Simulation summary

DFT-r2SCAN gives B2 HfRu a shear modulus of 109 GPa and a Young's modulus of 278 GPa.
DFT-r2SCAN predicts that CsCl-type ZrOs has a shear modulus of 110 GPa and a Young's modulus of 283 GPa.